Calculated properties

Crystal	Space group	Functional	Direction-averaged hole mass m$_h$ (harmonic mean) [m_e]
Mg2HgZnTe4	R3m	r²SCAN	0.243